1. polar Pca2₁ HfO₂ containing Y on 6.25% of cation sites together with compensating O-site vacancies on 1.56% of O sites, clamped to the polar phase's (111) plane at -2% biaxial strain, in its own lowest orientation, one quasi-random Hf30Y2O63 cell: r2SCAN+rVV10 effective coordination number of Y 6.4, mean bond length of Y 2.238 Å, effective coordination number of Hf 6.7, mean bond length of Hf 2.116 Å, effective coordination number of O 3.4, mean bond length of O 2.119 Å